First-principles data

At the HSE06 level, monoclinic GdO4V [P2/c, #13] (using the GdTaO4 cell parameters) shows a computed bandgap of 3.63 eV.

At the r²SCAN+rVV10 level, rhombohedral Ga2PbSe2Sn [R3m, #160] shows a D(E) averaged from about 0.2 eV below to about 0.2 eV above EF of 0.238 states/eV per atom and a Poisson's ratio (Voigt–Reuss–Hill average) of 0.291.

According to PBEsol, InAl3AsSb3 [Cm] (+2% biaxial strain in the (001) plane) has a volume of 29.3 Å^3/atom.

According to r²SCAN, tetragonal Hf5Ni3 [P4/mmm, #123] has an E_f of -0.31 eV per atom.

According to TASK, trigonal Ga2InN6Sc3 [P3m1, #156] has a direction-averaged hole mass mh (harmonic mean) of 0.532 m_0.

At the r²SCAN level, orthorhombic C3HfTa2 [Immm, #71] (using the Ta2TiC3 cell parameters) shows a D(E) averaged from about 0.2 eV below to about 0.2 eV above EF of 0.248 states/eV per atom, a direction-averaged Drude plasma frequency of 7.113 eV and a (ρλ)_avg over directions of 9.069 10⁻¹⁶ Ω m².

According to LDA, trigonal MgO6Zn5 [P31m, #157] has a computed bandgap of 1.21 eV.

According to PBEsol, tetragonal Ag2Ca3Ge [P4/mmm, #123] (remark: without LO-TO splitting) has an ω_max(Γ) of 191 cm⁻¹.

According to HSE06, rhombohedral CdSSe3Sn3 [R3m, #160] (using the Pb3CdSSe3 cell parameters) (remark: doubtful: a control may not isolate what it is meant to, or may not be quite as described) has a computed lowest direct band-gap energy E_dir of 0.792 eV.

At the GW (G0W0 from r²SCAN) level, rhombohedral Cd5Mg2STe6 [R3m, #160] (ε_biax = -1.2% in the (0001) plane) shows a computed lowest direct band-gap energy E_dir of 1.364 eV.

At the r²SCAN level, Mg3Pb4S7 [R-3m] (+0.75% uniaxial strain along [0001]) shows a lowest zone-centre optic mode frequency (negative when imaginary) of 30.19 cm⁻¹.

According to M06-SX, B2AsP [P-4m2] (1 + 1 superlattice) has a computed bandgap of 1.72 eV.